Calculated properties

PBEsol gives the orthorhombic B2LaRu2 (010) surface (space group Fddd, no. 70) (slab thickness = 9.1 Å) a density of states within about 0.2 eV of the Fermi level of 0.612 states/eV per atom.

PBEsol gives tetragonal CsCuF3 (space group I4/mcm, no. 140) a volume of 16.3 Å³ per atom.

r²SCAN predicts that a hafnium-for-zirconium substitution (5-fold site) in triclinic N3Zr4 (space group P-1, no. 2) (substituted fraction x = 1/16) has a substitution energy of 0.08 eV.

r²SCAN predicts that a tin-for-indium substitution (site 1 of 3) in tetragonal Ga2In5N7 (space group I-4m2, no. 119) (doped with 20% tin) has a lattice constant a of 3.442 Å, a lattice constant c of 34.18 Å, a mean distance from the doped site to its 4 nearest neighbours of 2.129 Å and a change in volume per atom of 1.143 %.

r²SCAN gives tetragonal Co2Cr2TaV3 (space group I4mm, no. 107) (remark: doubtful) a volume of 12.9 Å³ per atom.

WC predicts that a barium-for-lanthanum substitution in hexagonal AlCo4La (space group P-6m2, no. 187) (substituted fraction x = 1/6) has a density of states within about 0.4 eV of the Fermi level of 1.186 states/eV per atom, a spin polarisation near the Fermi level of -56.57 %, a net spin moment of the cell of 24.33 μB and a largest spin moment on one atom of 1.395 μB.

PBEsol predicts that a bismuth-for-vanadium substitution (9-fold site) in orthorhombic O7SrV3 (space group Pmmn, no. 59) (substituted fraction x = 1/12) has a net spin moment of the cell of 10 μB and a largest spin moment on one atom of 0.722 μB.

r2SCAN+SOC predicts that a magnesium-for-indium substitution (8-fold site) in monoclinic In3La3Zn8 (space group C2/m, no. 12) (substituted fraction x = 1/6) (remark: doubtful: it includes the strain energy of another functional's geometry) has a substitution energy of 0.30 eV.

HSE06 predicts that the (100) surface of CaZn3Ge2 (space group C2/m) (14.4 Å film) (remark: doubtful: it includes the strain energy of another functional's geometry) has a surface energy of 0.89 J/m².

r2SCAN+SOC gives the tetragonal AgGa2PtSr (100) surface (space group P4/nmm, no. 129) (slab thickness = 4.4 Å) (remark: doubtful: it includes the strain energy of another functional's geometry) a surface energy of 0.94 J/m².

r²SCAN predicts that the orthorhombic BrClPb (010) surface (space group Pnma, no. 62) (slab thickness = 9.1 Å) has an ionization potential of 7.17 eV.

r²SCAN predicts that PdAu6Cu (space group P4/mmm) has a density of states within about 0.4 eV of the Fermi level of 0.297 states/eV per atom.

When GeMn (P213) is measured, a = 4.795 Å (B20 (FeSi type), X-ray powder diffraction). PBEsol predicts that cubic GeMn (space group P2_13, no. 198) has a lattice constant a of 4.680 Å, a density of 8.266 g/cm³, a mean distance to the nearest neighbour of 2.385 Å and a mean distance from Ge to its 13 nearest neighbours of 2.689 Å.

PBEsol predicts that the tetragonal AlIn2Sc5 (100) surface (space group I4/mmm, no. 139) (slab thickness = 11.1 Å) has a surface energy of 1.23 J/m².

rSCAN gives C14 Be2W (space group P63/mmc) a density of states within about 0.4 eV of the Fermi level of 0.223 states/eV per atom.

HSE12s predicts that neutral oxygen in an interstitial position in triclinic ordered Mg0.75Zn0.25Ga (space group P-1, no. 2) (supercell of 32 atoms) has a density of states within about 0.4 eV of the Fermi level of 0.289 states/eV per atom.

HISS gives the neutral silicon vacancy (site 2 of 5) in monoclinic Ge3Si5Ti7W (space group Pm, no. 6) (supercell of 32 atoms) a density of states within about 0.4 eV of the Fermi level of 0.414 states/eV per atom.

HSE06 predicts that the (110) surface of MoPAs (space group C2/m) (5.9 Å film) has a calculated band gap of 0.00 eV.

MS0 predicts that the tetragonal CuSn4 (100) surface (space group P4/nbm, no. 125) (slab thickness = 12.6 Å) (remark: doubtful: it includes the strain energy of another functional's geometry) has a surface energy of 0.66 J/m².

r2SCAN+D3(BJ) gives the rhombohedral Cu6Zn (10-11) surface (space group R-3, no. 148) (slab thickness = 4.2 Å) a work function of 4.24 eV.

PBEsol gives a vanadium-for-chromium substitution in tetragonal C4CrTa3 (space group P4/mmm, no. 123) (substituted fraction x = 1/4) a lattice constant a of 3.106 Å, a lattice constant c of 8.705 Å, a mean distance from the doped site to its 6 nearest neighbours of 2.179 Å and a change in volume per atom of 0.026 %.

HSE06 predicts that the (11-20) surface of Zr2S (space group P-3m1) (10.6 Å film) has a work function of 3.21 eV.

PBEsol gives the rhombohedral C2Ta3 (10-11) surface (space group R-3c, no. 167) (slab thickness = 9.0 Å) a work function of 3.74 eV.

HSE06 predicts that a copper-for-magnesium substitution in wolframite-type MgO4W (space group P2/c, no. 13) (doped with 12.5% copper) has a lattice constant a of 4.688 Å, a lattice constant b of 5.705 Å, a lattice constant c of 4.907 Å, a mean distance from the doped site to its 6 nearest neighbours of 2.099 Å and a change in volume per atom of 0.060 %.